Simulation summary

LaLu5Sc2O12 (space group Cm)
functional: MACE-MPA-0+D3(BJ) (machine-learned potential)
Voigt–Reuss–Hill shear modulus: 58.33 GPa
Young's modulus (Voigt–Reuss–Hill average): 154.1 GPa
maximum phonon frequency at Γ (simulation cell): 628.7 cm^-1
Poisson's ratio (Hill): 0.321
longitudinal wave speed cL in a polycrystal: 5.201 km s⁻¹
isotropic aggregate VS: 2.673 km s⁻¹